{"compound": "amorphous SiBCN with 8% H (modelled as Si28B24N54C8H10)", "system": "reaction B-N + H2O → B-OH + H-N of one molecule with one B-N bond, at one 1.45 Å bond picked for a low transition state, with the attacked B bonded to 3 N, and the leaving N to 1 H and 2 B at angles of 104° and 118° to the bond, before the molecule comes", "method": "r2SCAN+rVV10", "remark": "the glass is a bond-switching model", "Bader charge on B at the site of attack [e]": 2.28, "AIM charge on the departing nitrogen atom [e]": -2.00}
{"compound": "Si28B6P4O75 model of BPSG with three B and two P for every 14 Si", "system": "reaction B-O + NH3 → B-NH2 + H-O of one molecule with one B-O bond, at one 1.37 Å bond picked for a low transition state, with the attacked B bonded to 3 O, and the leaving O to 1 B and 1 Si at an angle of 144° to the bond, in the product", "method": "r2SCAN+rVV10", "remark": "the glass is a bond-switching model", "Bader charge on B at the site of attack [e]": 2.38, "AIM charge on the departing oxygen atom [e]": -1.49, "net atomic charge of the molecule's N from Bader analysis [e]": -1.63, "transferred-H Bader charge [e]": 0.64}